KCrO$_2$ (potassium chromium oxide) in R-3m, No. 166 by HSE06 → formation enthalpy -2.02 eV per atom